K2Zr(PO4)2 in P-3 was studied in r²SCAN+rVV10, where its density equals 2.91 g/cm³, its energy above competing phases equals -19 meV/atom and its cohesive energy equals 5.75 eV/atom. Measurements on V2O5 (orthorhombic, Pmmn) find a density of 3.35 g/cm³ (theoretical density). Within r²SCAN+U, vanadium(V) oxide in #12 is found to have a density of 3.19 g/cm³ and an energy above competing phases of 37 meV/atom. Within r²SCAN+D4, (POCl3)(Cl2) in #160 is found to have a density of 2.01 g/cm³ and an energy above competing phases of 18 meV/atom. Li7ONTe in Ima2 was studied in r²SCAN, where its density equals 2.76 g/cm³, its energy above competing phases equals 21 meV/atom and its cohesive energy equals 3.22 eV/atom. Bi4O3(PO4)2 in #1 was studied in PBE, where its density equals 6.85 g/cm³, its energy above competing phases equals 62 meV/atom and its cohesive energy equals 4.68 eV/atom. Mg2FeGa3S8 in #44 was studied in r²SCAN, where its density equals 3.55 g/cm³ and its cohesive energy equals 3.80 eV/atom. MgTl3 in #221 was studied in r²SCAN, where its density equals 9.76 g/cm³, its energy above competing phases equals 65 meV/atom, its cohesive energy equals 1.94 eV/atom and its states at Fermi level equals 0.47 per eV per atom. Ca2LaH7 in Immm was studied in r²SCAN, where its density equals 3.02 g/cm³, its energy above competing phases equals 57 meV/atom and its cohesive energy equals 3.07 eV/atom.